When YFeNi2Pt2 (Amm2) is calculated with PBEsol (remark: doubtful: the cell and its end members may not have kept one structure), the ΔE<sub>mix</sub> vs. P-6m2 YFeNi<sub>4</sub> and P-6m2 YFePt<sub>4</sub> is -109.7 meV atom⁻¹.